{"compound": "amorphous In-Ga-O with In:Ga = 1:2", "system": "Ga atom (bonded to 5 O; to 6 O without the defect; 2.01 Å from the defect) at an O vacancy (charge +2; the missing O was bonded to 2 In and 1 Ga; nearest metals Ga at 2.0 Å, In at 2.1 Å, In at 2.5 Å, In at 3.0 Å and In at 3.2 Å)", "method": "r2SCAN", "remark": "such values missed their lab check; a learned potential made the glass; the sign means little, as η is near 1", "⁷¹Ga quadrupolar coupling constant C_Q [MHz]": 16.8, "η_Q": 0.99}
{"compound": "bare W(110)", "system": "surface W atom (bonded to 10 W, and to C of the adsorbate; 0.1 Å above the adsorbate-free surface's top heavy atom; one of 3 alike) beside the adsorbed product of the step Co(C5H5)(CO)* → Co(C5H5)* + CO* (earlier: CoCp(CO)2 dissociates at its bond to CO), coverage 0.88 per nm²", "method": "r²SCAN ΔSCF on r²SCAN+rVV10 geometries", "remark": "its lab check passed, but had no case like this; the product may have lower forms", "binding energy of the W 4f7/2 photoemission line (zero at the Fermi level, calibrated using one measured line) [eV]": 31.20, "ΔE_B(W 4f7/2) relative to the substrate line [eV]": -0.19, "initial-state contribution to the W 4f7/2 core-level shift relative to the substrate peak [eV]": -0.16, "W 4f7/2 XPS shift due to final-state effects, measured from the substrate's own peak [eV]": -0.03}
{"compound": "Si/Ti-terminated Ti5Si3(0001) with adsorbed CCHCHCC", "method": "rev-vdW-DF2", "remark": "this method missed its lab check", "formation energy w.r.t. CH4(g) + H2(g) [eV]": 5.12}
{"compound": "amorphous Ga-Zn-O with Ga:Zn = 1:2", "system": "O atom (bonded to 1 Ga and 2 Zn; 2.64 Å from the defect) at an O vacancy holding two H (charge +2; as one H on metal and a hydroxyl; the missing O was bonded to 1 Ga and 3 Zn; nearest metals Ga at 1.7 Å, Zn at 2.3 Å, Zn at 2.8 Å, Zn at 3.0 Å and Zn at 3.4 Å)", "method": "HSE06 on r²SCAN geometries", "remark": "such values missed their lab check; a learned potential made the glass", "C_Q (e²qQ/h) of ¹⁷O [MHz]": 4.50}